[PET-OMat-S (machine-learned potential)] MgCa3As2N6 (space group P1): bulk modulus = 105 GPa
[DFT (LDA)] CuWHf2 (space group P4/mmm): formation enthalpy = -0.1 eV atom⁻¹
[DFT-r2SCAN] tetragonal WBaO4, started as I41/a: formation enthalpy = -2.9 eV atom⁻¹; vs measured: formation enthalpy -1703 kJ/mol (298 K)
[vdW-DF2] IrRuLaP2 (space group I-4m2): density of electronic states g(E) within roughly 0.2 eV on either side of the Fermi level = 0.478 states/eV per atom